Calculated properties

When Mg at the coherent Σ3 (112)[1-10] twin STGB of W (bcc) (replacing W, 1.36 solute atoms per nm²) is calculated with PBEsol + Landauer transport (remark: the same calculation in r2SCAN missed its lab check on pure metals' clean boundaries; the functionals differ widely on the added resistance; may not be converged), the impurity-induced excess boundary resistance (resistance × area) is 0.159 fΩ m², the specific resistance is 1.12 fΩ m², the mean electron reflectivity is 50.8 % and the Landauer–Büttiker conductance per unit area is 0.4530 ×10¹⁵ S/m².